DFT results

At the HSE level, In2Ga3Al2P7 in R3m, rhombohedral shows a calculated lowest direct band-gap energy E_dir of 1.985 eV.

According to HSE, K2ScTlF6 in R3, rhombohedral has a calculated lowest direct band-gap energy E_dir of 5.811 eV.

At the r²SCAN level, Ca3Ga2O6 in I4/mmm (-1% uniaxial strain along [100]) shows a calculated lowest direct band-gap energy E_dir of 3.041 eV.

According to rVV10, ZrPt2S3Se3 in P3m1, trigonal (remark: doubtful: the gap is so narrow that the bands may be crossed or inverted) has a calculated lowest direct band-gap energy E_dir of 0.749 eV.